Relaxed structures from a DFT study of these cases:
- an O vacancy with added S near the interface of amorphous HfO2 on amorphous Al2O3
- an O vacancy near the interface of amorphous HfO2 on amorphous Al2O3

They can include metastable forms and reference structures, such as a clean host or a free molecule. Learned potentials proposed many of the starting structures, and made any amorphous part.

A periodic cell (Al52Hf40O157S, charge +1, net moment 1 μB), relaxed in HSE06:
250
Lattice="11 0 0 0 11 0 0 0 23.3476" pbc="T T T"
Al 7.754 5.755 0.01
O 0.742 4.558 0.151
Hf 0.011 6.585 0.269
Hf 1.157 9.57 0.37
O 2.386 0.218 0.49
Hf 4.685 2.302 0.467
O 9.658 3.103 0.547
O 3.836 5.46 0.526
O 6.972 7.234 0.645
Hf 8.142 1.86 0.807
Hf 4.463 10.042 1.014
O 9.835 8.114 1.149
Hf 7.963 8.936 1.085
O 1.387 7.714 1.45
O 4.345 7.83 1.401
O 8.491 10.972 1.405
O 7.482 5 1.617
O 0.974 1.977 1.664
Hf 5.414 5.811 1.879
O 6.228 9.809 1.872
O 4.369 1.083 1.987
O 5.071 3.733 1.983
O 10.222 5.655 2.056
Hf 0.065 3.785 2.155
O 0.651 10.02 2.291
O 7.04 1.771 2.604
O 3.238 9.902 2.605
Hf 2.307 0.756 2.727
O 1.671 4.409 3.033
Hf 10.743 8.263 3.018
O 8.433 9.071 3.14
Hf 2.923 7.958 3.163
Hf 8.474 5.298 3.373
O 3.951 6.261 3.368
Hf 7.364 10.894 3.372
O 9.555 3.499 3.534
O 6.62 6.496 3.503
Hf 5.317 2.628 3.707
O 1.234 7.133 3.944
O 3.483 1.826 4.097
O 9.492 7.014 4.138
O 7.098 3.963 4.329
O 8.996 0.53 4.411
O 1.288 0.834 4.432
O 4.535 4.249 4.596
Hf 2.628 5.096 4.578
Hf 7.585 7.992 4.736
O 6.407 9.757 4.767
O 10.854 9.088 4.913
Hf 8.44 2.466 5.01
O 3.369 8.493 4.991
O 6.508 1.542 5.132
Hf 10.784 0.032 5.406
Hf 5.844 5.593 5.473
O 1.933 3.49 5.573
O 7.909 6.011 5.567
O 5.906 7.576 5.913
Hf 2.662 1.548 6.045
Hf 10.835 7.177 5.988
O 4.232 0.212 6.065
O 10.332 1.973 6.073
O 10.315 5.126 6.098
Hf 4.752 9.263 6.112
O 1.586 6.023 6.212
O 8.612 8.667 6.245
O 4.338 2.724 6.741
O 4.067 5.726 6.677
O 8.331 3.205 6.846
O 1.447 10.947 6.775
Hf 0.894 4.169 7.139
Hf 5.679 1.255 7.238
O 6.461 4.914 7.277
Hf 8.586 5.16 7.299
O 1.107 8.178 7.364
O 9.967 10.628 7.394
O 7.798 0.873 7.461
Hf 7.977 9.887 7.593
O 5.954 10.17 7.727
O 1.676 2.373 7.817
Hf 2.717 6.946 7.814
O 9.772 6.968 7.782
Hf 9.56 1.768 7.968
O 3.85 8.673 7.972
Hf 4.757 4.207 8.071
Hf 0.711 9.941 8.331
O 10.245 3.825 8.402
O 2.162 5.047 8.471
O 3.91 0.826 8.591
O 5.985 2.611 8.802
O 8.392 5.565 9.327
O 0.079 0.816 9.359
O 8.462 9.296 9.395
O 4.611 5.728 9.533
Hf 4.331 10.126 9.534
O 3.701 3.231 9.585
Hf 2.2 1.672 9.666
O 2.125 10.386 9.733
Hf 9.44 7.354 9.792
O 8.985 2.113 9.874
O 0.114 8.587 9.918
O 2.55 7.074 9.95
O 5.814 8.643 10.076
Hf 9.492 4.062 10.294
O 5.887 0.177 10.456
Hf 2.881 4.906 10.499
O 1.372 3.6 10.552
Hf 5.343 2.273 10.76
Hf 4.529 7.349 10.813
O 10.375 5.902 10.945
Hf 7.274 9.746 11.065
O 3.597 1.276 11.225
S 7.216 4.199 11.234
Hf 10.175 0.977 11.261
O 3.563 9.086 11.278
O 8.303 7.823 11.421
Hf 1.453 9.024 11.403
O 1.171 1.422 11.717
O 8.282 0.359 11.77
O 4.405 3.93 11.833
O 10.177 2.991 11.918
O 10.912 10.155 12.09
Al 0.914 3.225 12.212
O 3.35 6.13 12.214
O 5.857 6.686 12.245
O 6.358 2.035 12.648
Al 10.647 6.157 12.659
Al 2.685 1.191 12.763
O 0.927 7.466 12.768
Al 5.065 5.203 12.853
Al 7.41 7.32 12.901
O 6.931 9.141 12.984
O 0.769 4.847 13.071
Al 8.016 1.393 13.268
O 2.044 10.442 13.287
O 2.166 2.869 13.449
O 8.934 6.072 13.382
O 9.843 0.927 13.575
Al 2.4 6.756 13.604
O 4.151 0.664 13.72
Al 0.257 10.749 13.871
O 6.429 4.541 13.975
O 3.371 8.173 14.1
Al 5.559 1.57 14.159
O 8.586 2.902 14.176
Al 8.168 4.598 14.163
Al 3.521 10.022 14.322
O 6.98 0.513 14.523
O 4.424 5.721 14.509
Al 6.789 9.744 14.633
Al 1.506 4.109 14.699
O 6.743 7.3 14.726
Al 10.17 2.189 14.893
O 0.787 1.204 14.984
Al 4.83 7.522 14.991
O 1.932 5.876 15.103
O 5.13 9.454 15.197
O 10.69 9.691 15.186
O 10.786 3.88 15.328
Al 5.362 4.492 15.369
O 5.194 2.698 15.543
O 8.118 9.228 15.686
O 8.347 5.212 15.868
Al 8.115 7.391 15.94
O 3.061 10.838 15.852
O 2.355 3.23 16.033
Al 2.147 1.375 16.071
O 9.9 7.122 16.148
O 9.514 1.281 16.264
Al 9.233 10.473 16.372
Al 10.194 5.229 16.456
Al 10.981 8.511 16.483
O 4.246 7.264 16.647
Al 2.242 6.305 16.84
O 5.81 4.905 17.018
Al 4.229 10.339 17.125
O 1.556 7.976 17.161
Al 5.487 2.333 17.316
Al 7.597 4.73 17.448
O 0.655 5.587 17.389
O 7.203 2.888 17.474
O 7.296 7.139 17.51
O 7.974 0.043 17.645
O 5.327 0.65 17.6
Al 8.495 1.71 17.602
O 10.302 9.755 17.622
O 2.466 1.567 17.78
Al 2.49 3.405 17.824
Al 5.539 7.579 17.8
O 3.124 5.188 17.934
O 9.519 4.434 17.967
O 5.421 9.288 17.975
O 2.861 10.103 18.283
O 4.345 3.168 18.466
Al 4.814 4.979 18.537
Al 6.697 10.36 18.627
Al 2.013 8.684 18.729
O 1.094 3.585 18.948
Al 0.104 5.102 19.066
O 9.157 2.074 19.165
O 7.587 5.183 19.179
O 5.244 6.596 19.194
Al 10.611 10.417 19.246
Al 2.592 0.558 19.314
Al 7.959 7.052 19.299
O 7.531 8.938 19.438
O 9.68 6.941 19.52
O 0.769 0.683 19.564
Al 8.778 3.861 19.632
O 0.586 9.027 19.699
O 2.967 7.966 20.002
O 6.643 0.458 20.118
O 1.043 6.286 20.068
Al 0.886 2.363 20.21
O 2.647 2.055 20.325
O 5.266 4.464 20.309
O 9.376 10.775 20.414
Al 8.223 1.281 20.529
Al 3.88 3.254 20.477
Al 10.93 7.608 20.508
O 10.23 4.24 20.576
O 3.696 10.711 20.591
O 7.749 3.029 20.817
Al 2.627 6.37 20.859
Al 5.734 6.125 20.971
O 7.221 7.088 20.998
O 2.905 4.601 21.185
Al 7.182 8.831 21.157
Al 3.911 8.959 21.162
Al 5.233 0.347 21.281
O 4.994 2.282 21.467
O 5.588 9.431 21.521
Al 6.342 3.509 21.649
O 4.331 7.003 21.702
O 0.437 2.453 21.937
O 0.04 8.125 22.212
Al 9.477 10.65 22.17
O 8.464 1.072 22.302
Al 10.351 3.903 22.392
O 6.429 5.127 22.367
O 8.296 9.346 22.436
O 1.982 6.461 22.576
O 9.412 5.556 22.751
O 3.11 8.962 22.848
O 0.034 10.964 22.873
Al 2.505 4.616 22.969
O 5.172 0.412 23.056
Al 1.336 1.613 23.276
O 6.599 2.76 23.299
O 2.821 2.853 23.265
Al 3.488 7.162 23.321

A periodic cell (Al52Hf40O157S), relaxed in HSE06:
250
Lattice="11 0 0 0 11 0 0 0 23.3476" pbc="T T T"
Al 3.271 7.166 0
O 0.722 4.524 0.148
Hf 0.028 6.572 0.199
Hf 1.143 9.505 0.328
Hf 4.651 2.308 0.43
O 2.359 0.185 0.537
O 9.655 3.087 0.519
O 3.721 5.457 0.521
O 7.156 7.285 0.637
Hf 8.148 1.855 0.771
Hf 4.509 9.987 0.936
Hf 8.078 8.983 0.993
O 10.069 8.278 1.113
O 1.706 7.603 1.185
O 4.403 7.815 1.312
O 8.599 0.018 1.471
O 7.457 4.989 1.591
O 0.961 1.961 1.685
O 6.336 9.857 1.707
Hf 5.337 5.825 1.839
O 4.387 1.139 1.988
O 5.041 3.76 1.974
O 10.174 5.679 2.016
Hf 0.055 3.798 2.14
O 0.855 9.876 2.36
O 7.045 1.763 2.627
O 3.412 9.921 2.612
Hf 2.331 0.716 2.721
O 1.633 4.438 3.038
Hf 2.865 8.01 3.083
Hf 10.62 8.365 3.123
O 8.458 9.036 3.115
Hf 8.434 5.303 3.316
O 3.883 6.294 3.321
Hf 7.424 10.886 3.313
O 6.591 6.457 3.498
O 9.55 3.526 3.551
Hf 5.304 2.619 3.66
O 1.133 7.238 3.789
O 3.478 1.836 4.098
O 9.428 7.001 4.207
O 1.252 0.857 4.421
O 7.115 3.998 4.364
O 8.961 0.592 4.495
O 4.546 4.243 4.58
Hf 2.651 5.095 4.564
O 6.288 9.751 4.573
Hf 7.481 7.979 4.735
O 3.256 8.541 4.963
O 10.761 9.157 5.006
Hf 8.415 2.541 5.086
O 6.492 1.641 5.262
Hf 10.763 0.116 5.481
O 1.898 3.496 5.541
Hf 5.803 5.557 5.585
O 7.8 6.093 5.734
O 5.748 7.574 5.83
Hf 2.646 1.603 6.038
Hf 10.771 7.195 6.028
Hf 4.701 9.335 5.983
O 4.237 0.307 6.065
O 1.524 6.065 6.077
O 10.309 2.056 6.232
O 10.198 5.153 6.173
O 8.414 8.853 6.195
O 3.94 5.643 6.646
O 1.455 0.018 6.78
O 4.293 2.819 6.88
O 8.252 3.248 6.94
Hf 0.762 4.163 7.05
Hf 5.672 1.345 7.261
Hf 8.495 5.197 7.442
O 1.059 8.195 7.386
O 9.964 10.698 7.44
O 6.353 4.982 7.465
O 5.945 10.217 7.636
Hf 2.744 6.966 7.732
O 9.634 7.086 7.741
Hf 7.981 9.973 7.687
O 7.774 0.979 7.814
O 1.659 2.428 7.826
O 3.836 8.724 7.873
Hf 9.572 1.847 8.155
Hf 4.646 4.228 8.315
O 1.685 5.32 8.436
Hf 0.746 9.979 8.355
O 10.236 3.807 8.464
O 3.99 0.864 8.591
O 5.882 2.701 8.97
O 4.208 6.043 9.214
O 0.094 0.826 9.414
O 8.538 9.298 9.409
Hf 4.463 10.059 9.419
O 8.534 5.547 9.478
Hf 2.35 1.684 9.603
O 3.155 3.593 9.742
O 2.252 10.389 9.662
Hf 9.594 7.385 9.774
O 5.895 8.525 10.003
O 0.103 8.828 9.977
O 2.356 7.354 10.076
O 9.239 2.291 10.321
O 6.119 0.068 10.361
Hf 1.995 5.263 10.432
O 10.953 6.009 10.423
Hf 9.816 4.292 10.49
Hf 4.539 7.266 10.798
Hf 5.678 2.099 10.904
O 3.878 1.352 11.125
O 0.781 3.702 11.078
Hf 7.349 9.593 11.089
O 3.745 9.116 11.182
Hf 1.658 8.921 11.339
Hf 10.377 0.921 11.379
O 8.412 7.757 11.364
O 1.509 1.321 11.543
O 5.338 3.899 11.523
O 8.55 0.163 11.949
O 3.391 5.838 11.947
O 5.909 6.591 12.177
S 8.573 4.921 12.527
O 10.888 9.821 12.457
Al 2.984 0.82 12.584
Al 1.267 2.957 12.724
O 1.084 7.434 12.681
Al 5.093 5.106 12.758
O 6.58 1.889 12.863
Al 7.542 7.218 12.903
O 10.7 2.077 13.03
O 6.928 9.046 12.962
O 2.163 10.288 13.177
O 4.501 0.157 13.348
O 1.622 4.568 13.442
Al 2.483 6.411 13.531
Al 10.612 8.155 13.468
Al 8.202 0.693 13.637
Al 7.434 3.399 13.559
O 2.608 2.107 13.766
O 3.539 7.999 13.791
O 9.077 7.444 13.916
O 5.984 4.178 14.097
Al 0.402 10.557 14.13
Al 5.573 1.192 14.239
Al 3.655 9.77 14.166
O 8.529 2.313 14.336
O 4.19 5.647 14.307
O 9.581 10.926 14.497
O 6.893 0.115 14.704
O 6.621 7.27 14.701
Al 6.771 9.288 14.734
Al 4.776 7.326 14.916
O 0.313 8.947 14.916
Al 10.251 2.086 14.967
O 0.779 0.987 15.132
Al 1.396 4.608 15.219
O 1.849 6.337 15.204
O 5.066 9.237 15.304
O 10.814 3.794 15.386
Al 4.67 4.188 15.352
Al 2.429 1.426 15.579
O 4.985 2.3 15.55
O 3.255 10.845 15.588
Al 8.286 7.176 15.735
O 8.139 9.053 15.832
O 8.361 5.222 15.908
O 2.897 3.866 15.951
Al 9.053 10.574 16.288
O 9.987 6.974 16.427
O 9.623 1.403 16.495
Al 10.096 5.124 16.512
O 4.158 7.135 16.601
Al 0.034 8.357 16.566
O 5.502 4.792 16.882
Al 2.407 6.406 16.932
Al 4.269 10.247 16.948
O 0.922 5.218 17.146
Al 7.28 4.851 17.229
Al 5.402 2.258 17.323
O 2.534 1.764 17.361
O 7.077 2.916 17.366
O 7.198 6.998 17.382
O 1.528 7.886 17.39
O 10.348 9.836 17.358
O 7.86 0.102 17.597
Al 8.396 1.787 17.592
O 5.222 0.586 17.721
Al 5.512 7.537 17.706
Al 2.525 3.567 17.753
O 5.368 9.229 17.914
O 9.759 4.473 18.119
O 2.813 10.148 18.051
O 3.115 5.329 18.263
O 4.329 3.178 18.508
Al 4.835 4.987 18.587
Al 6.59 10.379 18.594
Al 2.02 8.796 18.779
Al 2.636 0.656 18.959
O 1.242 3.513 19.002
Al 0.228 4.942 19.023
O 7.54 5.127 18.994
Al 10.597 10.493 19.028
O 9.008 2.16 19.154
O 5.304 6.623 19.173
Al 7.838 7.037 19.197
O 0.814 0.731 19.302
O 7.404 8.948 19.394
Al 8.785 3.94 19.589
O 9.512 7.133 19.56
O 0.522 9.116 19.637
O 0.97 6.306 19.913
O 2.938 7.979 19.986
O 6.629 0.48 20.127
O 2.733 1.929 20.216
Al 0.978 2.27 20.202
O 5.282 4.494 20.341
O 9.42 10.878 20.282
Al 3.889 3.223 20.404
Al 10.877 7.647 20.411
O 3.764 10.617 20.425
Al 8.179 1.356 20.52
O 10.269 4.226 20.584
Al 2.583 6.312 20.707
O 7.801 3.142 20.912
Al 5.67 6.159 21.015
O 7.183 7.056 20.978
O 2.878 4.531 21.119
Al 7.174 8.806 21.122
Al 3.929 8.92 21.143
Al 5.188 0.339 21.227
O 4.998 2.307 21.451
O 5.6 9.4 21.62
Al 6.327 3.554 21.666
O 4.247 6.994 21.699
O 0.469 2.391 21.907
Al 9.54 10.666 22.014
O 0.062 8.113 22.144
O 8.478 1.047 22.282
Al 10.353 3.871 22.349
O 8.367 9.361 22.344
O 1.892 6.362 22.405
O 6.347 5.163 22.452
O 9.417 5.553 22.732
O 3.067 8.989 22.793
O 0.043 10.948 22.849
Al 2.467 4.587 22.891
O 5.064 0.434 23.002
O 2.784 2.823 23.235
Al 1.319 1.572 23.293
O 6.582 2.746 23.308
Al 7.763 5.752 23.34

A periodic cell (Al52Hf40O158), relaxed in r2SCAN:
250
Lattice="11 0 0 0 11 0 0 0 23.3476" pbc="T T T"
O 0.74 4.455 0.15
Hf 0.075 6.52 0.18
Hf 1.215 9.43 0.33
O 2.4 0.128 0.507
Hf 4.633 2.319 0.488
O 9.673 3.049 0.546
O 3.722 5.328 0.493
O 7.306 7.246 0.663
Hf 4.704 9.797 0.72
Hf 8.139 1.854 0.812
O 10.195 8.264 1.142
Hf 8.195 8.943 1.057
O 1.768 7.483 1.157
O 4.479 7.655 1.239
O 8.647 0.021 1.495
O 7.512 4.911 1.567
O 0.999 1.881 1.702
O 6.415 9.787 1.723
Hf 5.368 5.78 1.844
O 5.084 3.756 1.995
O 10.245 5.669 2.027
O 4.398 1.232 2.063
Hf 0.109 3.73 2.15
O 1.054 9.714 2.414
O 3.596 9.859 2.423
Hf 2.404 0.606 2.702
O 7.063 1.748 2.671
O 1.693 4.375 3.023
Hf 2.959 8.015 2.999
Hf 10.754 8.183 3.153
O 8.527 9.003 3.156
Hf 8.468 5.262 3.288
Hf 7.454 10.857 3.316
O 3.964 6.294 3.353
O 9.578 3.485 3.546
O 6.658 6.444 3.476
Hf 5.264 2.597 3.686
O 1.301 7.073 3.749
O 3.452 1.799 4.135
O 9.466 6.933 4.236
O 1.241 0.807 4.384
O 7.142 4.016 4.379
O 8.95 0.561 4.536
O 4.509 4.228 4.591
Hf 2.584 5.182 4.565
O 6.354 9.761 4.643
Hf 7.495 7.952 4.746
O 3.25 8.671 4.86
O 10.838 9.094 4.976
Hf 8.409 2.533 5.089
O 6.459 1.665 5.291
Hf 10.773 0.072 5.457
O 1.86 3.546 5.556
Hf 5.766 5.555 5.574
O 7.758 6.127 5.823
O 5.703 7.576 5.781
Hf 2.608 1.629 6.031
Hf 4.676 9.344 5.978
O 4.213 0.315 6.092
O 1.415 6.094 6.132
Hf 10.609 7.207 6.135
O 10.302 2.057 6.229
O 10.107 5.138 6.205
O 8.535 8.745 6.218
O 3.862 5.673 6.619
O 1.441 0.032 6.791
O 4.24 2.822 6.889
O 8.192 3.217 6.952
Hf 0.692 4.182 7.071
Hf 5.656 1.353 7.253
O 0.976 8.211 7.424
O 9.946 10.68 7.424
O 6.28 4.957 7.46
Hf 8.422 5.156 7.513
Hf 7.977 9.947 7.65
O 5.932 10.204 7.642
O 7.751 0.952 7.815
O 1.619 2.459 7.844
Hf 2.66 6.966 7.753
O 9.572 7.024 7.85
O 3.775 8.735 7.851
Hf 9.535 1.87 8.148
Hf 4.58 4.236 8.312
Hf 0.711 10 8.362
O 10.139 3.834 8.498
O 1.595 5.336 8.5
O 3.959 0.877 8.607
O 5.847 2.721 8.959
O 4.204 6.086 9.162
O 0.069 0.848 9.407
O 8.501 9.325 9.405
Hf 4.428 10.061 9.39
Hf 2.321 1.712 9.596
O 8.402 5.547 9.562
O 2.222 10.398 9.682
O 3.086 3.636 9.79
Hf 9.538 7.386 9.845
O 5.886 8.546 9.989
O 0.055 8.835 9.987
O 2.3 7.354 10.072
O 9.15 2.264 10.303
O 6.075 0.092 10.364
Hf 1.878 5.275 10.495
Hf 9.615 4.296 10.635
O 10.828 6.022 10.573
Hf 4.53 7.267 10.752
Hf 5.671 2.129 10.887
O 3.864 1.415 11.136
O 0.654 3.707 11.092
Hf 7.317 9.651 11.067
O 3.731 9.111 11.163
Hf 10.331 0.968 11.344
Hf 1.63 8.938 11.32
O 8.351 7.782 11.413
O 1.485 1.36 11.537
O 5.344 3.941 11.499
O 8.533 0.182 11.943
O 3.401 5.881 11.933
O 5.959 6.623 12.149
O 8.485 4.362 12.227
O 10.849 9.77 12.457
Al 2.958 0.861 12.563
Al 1.212 2.983 12.694
Al 5.121 5.158 12.725
O 1.094 7.431 12.674
O 6.609 1.938 12.829
Al 7.458 7.372 12.949
O 10.665 2.088 13.027
O 6.894 9.146 12.984
O 2.145 10.322 13.158
O 4.478 0.244 13.375
Al 7.544 3.507 13.392
O 1.632 4.609 13.388
Al 2.509 6.484 13.508
Al 10.592 8.101 13.451
Al 8.176 0.774 13.621
O 2.549 2.145 13.768
O 3.546 8.06 13.79
O 9.054 7.315 13.88
O 6.123 4.31 14.037
Al 0.318 10.535 14.09
Al 5.591 1.293 14.212
Al 3.641 9.828 14.159
O 8.528 2.406 14.316
O 4.241 5.719 14.269
O 9.523 10.945 14.475
O 6.883 0.205 14.734
O 6.617 7.328 14.702
Al 6.761 9.387 14.761
Al 4.787 7.394 14.909
O 0.263 8.934 14.9
Al 10.221 2.11 14.957
O 0.702 0.948 15.102
Al 1.454 4.668 15.167
O 1.845 6.417 15.181
Al 4.772 4.298 15.321
O 5.058 9.31 15.31
O 10.871 3.813 15.367
Al 2.341 1.409 15.45
O 5.016 2.42 15.499
O 3.205 10.87 15.603
Al 8.305 7.183 15.75
O 8.16 9.068 15.794
O 3.017 4.124 15.943
O 8.396 5.234 15.916
Al 9.041 10.586 16.285
O 10.041 6.967 16.424
O 9.565 1.418 16.483
Al 10.14 5.121 16.511
O 4.198 7.169 16.597
Al 0.069 8.369 16.572
O 5.556 4.853 16.894
Al 2.462 6.477 16.916
Al 4.282 10.312 16.947
O 2.368 1.972 17.143
O 1.028 5.178 17.139
Al 7.327 4.842 17.242
Al 5.388 2.331 17.279
O 10.341 9.835 17.348
O 7.078 2.934 17.383
O 7.251 7.072 17.394
O 1.585 7.96 17.411
Al 8.355 1.757 17.621
O 7.856 0.054 17.668
O 5.214 0.664 17.679
Al 2.445 3.786 17.665
Al 5.554 7.582 17.715
O 5.362 9.274 17.9
O 9.811 4.478 18.126
O 2.809 10.296 18.088
O 4.257 3.231 18.433
O 3.138 5.472 18.362
Al 2.327 0.897 18.566
Al 4.855 5.028 18.591
Al 6.543 10.392 18.702
Al 2.09 8.886 18.828
O 1.311 3.547 19.042
O 7.6 5.147 18.995
Al 10.538 10.49 19.022
O 0.626 0.872 19.125
Al 0.231 4.926 19.09
O 8.984 2.164 19.167
O 5.409 6.648 19.182
Al 7.824 7.066 19.243
O 9.503 7.297 19.544
Al 8.794 3.93 19.604
O 7.237 8.949 19.583
O 0.571 9.2 19.663
O 0.941 6.327 19.894
O 2.973 7.963 19.98
O 2.723 1.776 20.075
O 6.64 0.531 20.186
Al 0.959 2.28 20.211
Al 3.841 3.163 20.295
O 5.302 4.467 20.301
O 9.416 10.873 20.318
Al 10.904 7.705 20.407
O 4.122 10.369 20.522
Al 8.206 1.362 20.568
O 10.302 4.178 20.587
Al 2.598 6.253 20.618
O 7.818 3.163 20.953
Al 5.713 6.102 21.024
O 7.262 6.957 21.045
O 2.849 4.437 21.06
Al 5.173 0.513 21.234
Al 4.051 8.766 21.216
Al 7.17 8.698 21.331
O 4.945 2.326 21.407
O 4.234 6.856 21.647
Al 6.306 3.534 21.674
O 0.464 2.33 21.906
O 0.109 8.091 22.148
Al 9.57 10.659 22.056
O 5.65 9.034 22.153
O 8.513 1.046 22.319
O 1.894 6.265 22.346
Al 10.359 3.822 22.375
O 8.454 9.327 22.401
O 6.327 5.13 22.488
O 9.453 5.493 22.717
Al 2.465 4.495 22.843
O 3.062 8.857 22.78
O 0.087 10.907 22.882
O 5.142 0.452 23.01
O 2.771 2.734 23.194
Al 1.316 1.478 23.298
O 6.565 2.705 23.292
Al 7.797 5.707 23.318
Al 3.27 7.03 23.322
